{"compound": "Bi12HfO20", "space_group": "I23, no. 197", "method": "r²SCAN+rVV10", "total magnetic moment per atom [μB per atom]": 0.00}
{"compound": "RbGaPo2", "space_group": "C2/c, no. 15", "method": "DFT-r2SCAN", "total magnetic moment per atom [μB per atom]": 0.00}
{"compound": "LiAc2CuO2Se2", "space_group": "P-4m2, no. 115", "method": "DFT-r2SCAN", "total magnetic moment per atom [μB per atom]": 0.00}
{"compound": "AgNi2O4", "space_group": "P2/m", "method": "DFT-r2SCAN", "remark": "the magnetic order is undecided", "total magnetic moment per atom [μB per atom]": 0.14}
{"compound": "Sc3ZrO6", "space_group": "P2_1/m, no. 11", "method": "DFT-r2SCAN", "total magnetic moment per atom [μB per atom]": 0.00}
{"compound": "SrSi2O2", "space_group": "P-3m1, no. 164", "method": "DFT-r2SCAN", "total magnetic moment per atom [μB per atom]": 0.00}
{"compound": "ordered Ga2.5Al1.5F11", "space_group": "P1, no. 1", "method": "r²SCAN+rVV10", "total magnetic moment per atom [μB per atom]": 0.00}
{"compound": "wurtzite BeS", "space_group": "P63mc", "method": "DFT-r2SCAN", "total magnetic moment per atom [μB per atom]": 0.00}